DFT results

According to r2SCAN meta-GGA, orthorhombic Zr3Fe4Si4 [Immm, #71] has a 4d-projected electron count per Zr site in the occupied bands of 3.2, a normalized first moment of the occupied Zr 4d projected density of states about EF of -2.58 eV, a 3d-projected electron count per Fe site in the occupied bands of 6.8, a normalized first moment of the occupied Fe 3d projected density of states about EF of -2.55 eV, a 3p-projected electron count per Si site in the occupied bands of 3.1 and a normalized first moment of the occupied Si 3p projected density of states about EF of -3.61 eV. According to r2SCAN meta-GGA, tetragonal CeCo9Ga4 [I4/mcm, #140] has a 5d-projected electron count per Ce site in the occupied bands of 2.4, a normalized first moment of the occupied Ce 5d projected density of states about EF of -2.75 eV, a 4f-projected electron count per Ce site in the occupied bands of 1.1, a normalized first moment of the occupied Ce 4f projected density of states about EF of -0.61 eV, a 3d-projected electron count per Co site in the occupied bands of 7.8 and a normalized first moment of the occupied Co 3d projected density of states about EF of -2.64 eV. According to r2SCAN+rVV10, triclinic FeIn2Te3Se [P1, #1] has a 3d-projected electron count per Fe site in the occupied bands of 6.4, a Fe 3d-band center vs. VBM (occupied states) of -3.11 eV, a 5s-projected electron count per In site in the occupied bands of 1.1, an In 5s-band center vs. VBM (occupied states) of -6.29 eV, a 5p-projected electron count per In site in the occupied bands of 1.7 and a 5s-projected electron count per Te site in the occupied bands of 1.7. At the r2SCAN meta-GGA level, tetragonal HfPd9Bi2 [P4/mmm, #123] shows a 5d-projected electron count per Hf site in the occupied bands of 2.7, a normalized first moment of the occupied Hf 5d projected density of states about EF of -3.53 eV, a 4d-projected electron count per Pd site in the occupied bands of 9.3, a normalized first moment of the occupied Pd 4d projected density of states about EF of -3.11 eV, a 6s-projected electron count per Bi site in the occupied bands of 1.7 and a normalized first moment of the occupied Bi 6s projected density of states about EF of -11.52 eV. According to r2SCAN meta-GGA, tetragonal La3Hf [I4/mmm, #139] has a 5d-projected electron count per Hf site in the occupied bands of 2.5, a normalized first moment of the occupied Hf 5d projected density of states about EF of -0.88 eV, a 5d-projected electron count per La site in the occupied bands of 2.5, a normalized first moment of the occupied La 5d projected density of states about EF of -1.08 eV, a 4f-projected electron count per La site in the occupied bands of 0.1 and a normalized first moment of the occupied La 4f projected density of states about EF of -0.63 eV. According to r2SCAN meta-GGA, orthorhombic Sc3Pd4Si4 [Immm, #71] has a 3d-projected electron count per Sc site in the occupied bands of 1.9, a normalized first moment of the occupied Sc 3d projected density of states about EF of -2.24 eV, a 4d-projected electron count per Pd site in the occupied bands of 9.2, a normalized first moment of the occupied Pd 4d projected density of states about EF of -4.14 eV, a 3p-projected electron count per Si site in the occupied bands of 3.1 and a normalized first moment of the occupied Si 3p projected density of states about EF of -3.45 eV. At the r2SCAN meta-GGA level, orthorhombic V5Ru6Zn [Immm, #71] shows a 3d-projected electron count per V site in the occupied bands of 3.8, a normalized first moment of the occupied V 3d projected density of states about EF of -2.85 eV, a 4d-projected electron count per Ru site in the occupied bands of 7.4, a normalized first moment of the occupied Ru 4d projected density of states about EF of -3.41 eV, a 3d-projected electron count per Zn site in the occupied bands of 9.9 and a normalized first moment of the occupied Zn 3d projected density of states about EF of -7.42 eV. According to r2SCAN meta-GGA, monoclinic Rh2Pt4Cu3 [C2/m, #12] has a 4d-projected electron count per Rh site in the occupied bands of 8.3, a normalized first moment of the occupied Rh 4d projected density of states about EF of -2.59 eV, a 5d-projected electron count per Pt site in the occupied bands of 9.0, a normalized first moment of the occupied Pt 5d projected density of states about EF of -3.42 eV, a 3d-projected electron count per Cu site in the occupied bands of 9.7 and a normalized first moment of the occupied Cu 3d projected density of states about EF of -2.46 eV.